When WMoS2Se2 (space group P3m1) (-2.4% biaxial strain in the (0001) plane) is calculated with SevenNet-l3i5+D3(BJ) (machine-learned potential), the energy relative to the unstrained cell is 16.09 meV/atom and the mean in-plane stress, positive in tension is -5.962 GPa.
We ran DFT (PBE) on ordered Cd0.5Zn0.5S (space group R3m) (ε_[0001] = -2.4%, uniaxial) and found that its electron effective mass is 0.15 m_e.
We ran DFT (r2SCAN) on a sheet of WMoTe4 (+2% uniaxial strain along a shortest lattice vector) and found that its energy relative to the unstrained cell is 3.599 meV/atom and its uniaxial stress, positive in tension is 1.569 N/m.
We ran PET-OMat-S (machine-learned potential) on Fe4HfY (space group F-43m) and found that its lowest optical phonon at the zone centre (negative if imaginary) is 126.7 cm⁻¹.
When Sr3PCl3 (space group Pm-3m) is calculated with GW (G0W0@PBE), the calculated band gap is 2.8 eV.
When Zr2SnBaO6 (space group Amm2) is calculated with DFT (PBE), the calculated smallest direct gap is 3.458 eV.
When Sn3NiLu2 (space group P6_3/mmc) is calculated with DFT (PBE), the volume is 23 Å³/atom.
When ordered GaP0.8As0.2 (space group R3m) is calculated with PET-OMAD-S (machine-learned potential), the bulk modulus is 75 GPa.
We ran PET-OMAD-S (machine-learned potential) on chalcopyrite ZnGeSb2 (remark: without LO-TO splitting) and found that its highest zone-center phonon is 221 cm-1.
We ran MACE-MPA-0 (machine-learned potential) on Hg4SSe3 (space group Cm) and found that its lowest optical phonon at the zone centre (negative if imaginary) is 19.26 cm⁻¹.
When NbHfSr2O6 (space group P4/mmm) (keeping the Ba2HfNbO6 lattice) is calculated with DFT (r2SCAN), the calculated band gap is 0.0 eV.
When RhRu9 (space group P-6m2) (-3% biaxial strain parallel to (0001), zero out-of-plane strain) is calculated with LAK, the density of states within about 0.2 eV of the Fermi level is 0.749 states/eV per atom.